Computed values

C10H9N3O3 [P-1] / r²SCAN+rVV10 / carbon 2p occupation number per atom 2.7 / centre of gravity of the occupied C 2p states with respect to the top of the valence band -4.61 eV / hydrogen 1s occupation number per atom 0.6 / centre of gravity of the occupied H 1s states with respect to the top of the valence band -5.61 eV / oxygen 2p occupation number per atom 4.7 / centre of gravity of the occupied O 2p states with respect to the top of the valence band -3.56 eV